Computed values

At the level of a mean-field microkinetic model on RPBE//rev-vdW-DF2 (worse than guessing on published processes), thermal ALD of CoSi2 on Co/Si-terminated CoSi2(110) from Co(iPr-dad)2, then SiH3Cl (doses: 10 Pa for 2 s then 100 Pa for 10 s, with 5 s purges, iPr-dad: 1,4-diisopropyl-1,4-diazabutadiene) (remark: this model missed its lab check; the model has no sink for the precursor's carbon, so any that stays limits growth; saturation is unsure, as dense layers rebuild the surface; no growth of CoSi2; that may be false, as this functional puts deposition too far uphill; not yet steady) shows a net Co growth per cycle (100 °C) of 0.00 atoms/nm² and a net Si growth per cycle (100 °C) of 0.0077 atoms/nm².

At the level of a mean-field microkinetic model on rev-vdW-DF2 (worse than guessing on published processes), thermal ALD of Co on Co(0001) from CoCp(CO)2, then O2, then NH3 (doses: 10 Pa for 2 s then 100 Pa for 10 s then 100 Pa for 10 s, with 5 s purges) (remark: this model missed its lab check; may miss an oxide, with no Hubbard U; the model has no sink for the precursor's carbon, so any that stays limits growth; no growth of Co, with solid Co3O4 favoured; that may be false, as this functional puts deposition too far uphill) shows a net Co growth per cycle (100 °C) of 0.00 atoms/nm².